Calculated properties

Si: the Si(001) surface with 1 Ge, 4 O and 1 H added, and 1 Si removed, structure 5a549b / PBEsol / energy from the start -4.77 eV
HfO2: monoclinic HfO2 with 1 Ti added, and 1 Hf and 1 O removed, structure d146bf / PBEsol / energy from the start -0.15 eV
SiO2: α-quartz with 2 N and 1 O added, structure 11da13 / PBEsol / energy from the start -9.34 eV